Calculated properties

Calculations on CuBTeSe (space group Cc, monoclinic) with PBEsol+U yield a directional harmonic mean hole mass ⟨1/m<sub>h</sub>*⟩⁻¹ of 0.224 m0, a Hill-averaged shear modulus G<sub>H</sub> of 45.32 GPa, a polycrystalline Young's modulus (Hill) of 115.3 GPa, a Poisson's ratio from the Hill-averaged bulk and shear moduli of 0.272 and an aggregate compressional wave velocity V<sub>P</sub> of 4.854 km s⁻¹. With r²SCAN, we obtain for RbLiMgO<sub>2</sub> (space group C2/m, monoclinic) (remark: doubtful) a directional harmonic mean hole mass ⟨1/m<sub>h</sub>*⟩⁻¹ of 3.337 m0. With HSE, we obtain for Mg<sub>2</sub>KGaS<sub>4</sub> (space group I-42m, tetragonal) (remark: doubtful) a directional harmonic mean hole mass ⟨1/m<sub>h</sub>*⟩⁻¹ of 1.753 m0. With GGA-PBEsol, we obtain for BaAg<sub>2</sub>GeS<sub>2</sub>Te<sub>2</sub> (space group C2, monoclinic) a directional harmonic mean hole mass ⟨1/m<sub>h</sub>*⟩⁻¹ of 0.820 m0. Calculations on ordered Ga<sub>0.5</sub>Al<sub>0.5</sub>BN<sub>2</sub> (space group R3m, rhombohedral) with DFT-LDA yield a directional harmonic mean hole mass ⟨1/m<sub>h</sub>*⟩⁻¹ of 0.656 m0. With GGA-PBEsol, we obtain for CaLaPTe (space group R3m) a directional harmonic mean hole mass ⟨1/m<sub>h</sub>*⟩⁻¹ of 0.358 m0, a Hill-averaged shear modulus G<sub>H</sub> of 32.77 GPa, a polycrystalline Young's modulus (Hill) of 81.95 GPa, an elastic stiffness coefficient c<sub>11</sub> of 99.55 GPa and an elastic stiffness coefficient c<sub>12</sub> of 30.40 GPa. Calculations on cesium hexachloroniobate(V) (CsNbCl<sub>6</sub>) (space group R-3, rhombohedral) with r2SCAN-L (remark: doubtful) yield a directional harmonic mean hole mass ⟨1/m<sub>h</sub>*⟩⁻¹ of 2.706 m0. With TASK, we obtain for ScSbSe3 (space group P21/m) a directional harmonic mean hole mass ⟨1/m<sub>h</sub>*⟩⁻¹ of 0.611 m0. With r²SCAN, we obtain for Ga4P2AsSb (space group P-4m2) a directional harmonic mean hole mass ⟨1/m<sub>h</sub>*⟩⁻¹ of 0.155 m0. Calculations on Cs3La3S3Te2Se (space group Cm) with BEEF-vdW yield a directional harmonic mean hole mass ⟨1/m<sub>h</sub>*⟩⁻¹ of 0.825 m0. Calculations on Ca<sub>2</sub>ZnPAs (space group Cmc2<sub>1</sub>, orthorhombic) with r²SCAN yield a directional harmonic mean hole mass ⟨1/m<sub>h</sub>*⟩⁻¹ of 0.388 m0 and a highest zone-center phonon frequency of the computed cell of 285.9 cm^-1. Calculations on ordered Ba<sub>0.5</sub>Sr<sub>2.5</sub>NiO<sub>4</sub> (space group C2, monoclinic) with r²SCAN (remark: doubtful) yield a directional harmonic mean hole mass ⟨1/m<sub>h</sub>*⟩⁻¹ of 6.541 m0. Calculations on KNa<sub>2</sub>TlBr<sub>2</sub>Cl<sub>2</sub> (space group P2/m, monoclinic) with TASK (remark: doubtful) yield a directional harmonic mean hole mass ⟨1/m<sub>h</sub>*⟩⁻¹ of 1.878 m0. Calculations on Cd<sub>2</sub>Zn<sub>4</sub>Se<sub>4</sub>STe (space group P1, triclinic) with r²SCAN yield a directional harmonic mean hole mass ⟨1/m<sub>h</sub>*⟩⁻¹ of 0.317 m0. Calculations on ordered Hf<sub>0.5</sub>Ti<sub>0.5</sub>Se<sub>0.75</sub>S<sub>1.25</sub> (space group P1, triclinic) with r2SCAN+rVV10 yield a directional harmonic mean hole mass ⟨1/m<sub>h</sub>*⟩⁻¹ of 0.259 m0, a highest zone-center phonon frequency of the computed cell of 336.5 cm^-1 and a formation energy referenced to the C2/c phases of HfTiS<sub>4</sub> and HfTiSe<sub>4</sub> of 0.915 meV atom⁻¹. With GGA-PBEsol, we obtain for MgHgBeS<sub>3</sub> (space group Imm2, orthorhombic) a directional harmonic mean hole mass ⟨1/m<sub>h</sub>*⟩⁻¹ of 0.457 m0, a Hill-averaged shear modulus G<sub>H</sub> of 23.00 GPa, a polycrystalline Young's modulus (Hill) of 62.10 GPa, a Poisson's ratio from the Hill-averaged bulk and shear moduli of 0.350 and an aggregate compressional wave velocity V<sub>P</sub> of 4.703 km s⁻¹. With r2SCAN+rVV10, we obtain for ordered Cd<sub>0.125</sub>Zn<sub>0.875</sub>S<sub>0.625</sub>Se<sub>0.375</sub> (space group P3m1, trigonal) a directional harmonic mean hole mass ⟨1/m<sub>h</sub>*⟩⁻¹ of 0.502 m0. With r²SCAN, we obtain for potassium tetrafluorogallate (KGaF<sub>4</sub>) (space group P4/mmm, tetragonal) (remark: doubtful: two programs disagree under PBEsol) a directional harmonic mean hole mass ⟨1/m<sub>h</sub>*⟩⁻¹ of 1.459 m0. With TASK, we obtain for C<sub>2</sub>BiO<sub>3</sub> (space group C2/m, monoclinic) a directional harmonic mean hole mass ⟨1/m<sub>h</sub>*⟩⁻¹ of 0.721 m0. With GGA-PBEsol, we obtain for Lu<sub>5</sub>ScWO<sub>12</sub> (space group P1, triclinic) (remark: doubtful) a directional harmonic mean hole mass ⟨1/m<sub>h</sub>*⟩⁻¹ of 2.245 m0. With r²SCAN, we obtain for Ag<sub>2</sub>SOH<sub>2</sub> (space group Pmn2<sub>1</sub>, orthorhombic) a directional harmonic mean hole mass ⟨1/m<sub>h</sub>*⟩⁻¹ of 0.776 m0. Calculations on ScSn<sub>2</sub>TaO<sub>6</sub> (space group Amm2, orthorhombic) with r²SCAN yield a directional harmonic mean hole mass ⟨1/m<sub>h</sub>*⟩⁻¹ of 0.602 m0. With r2SCAN+rVV10, we obtain for Ba<sub>3</sub>ZrSnPbO<sub>9</sub> (space group P3m1, trigonal) (remark: doubtful) a directional harmonic mean hole mass ⟨1/m<sub>h</sub>*⟩⁻¹ of 1.184 m0. With SCAN+rVV10, we obtain for In2Al3GaP6 (space group P1) a directional harmonic mean hole mass ⟨1/m<sub>h</sub>*⟩⁻¹ of 0.291 m0 and a formation energy referenced to the Cc phases of InAl<sub>2</sub>P<sub>3</sub> and InGa<sub>2</sub>P<sub>3</sub> of 0.922 meV atom⁻¹.